{"formula": "BaOsSi", "sg": "P4/nmm", "xc": "vdW-DF3-opt2", "theoretical density [g cm⁻³]": 7.80, "energy above the convex hull of competing phases [meV/atom]": 13, "density of states at the Fermi energy [per eV per atom]": 0.58}
{"formula": "Ge2Te3", "sg": "R-3m", "xc": "rev-vdW-DF2", "formation energy from the elements [eV atom⁻¹]": -0.03}